Q: What does DFT-HSE06 give for I6 Rb1 Sn2 Tl1 [P4/mmm, no. 123] (using the CsRbSn2I6 cell parameters)?
A: The calculated VBM–CBM gap is 1.02 eV.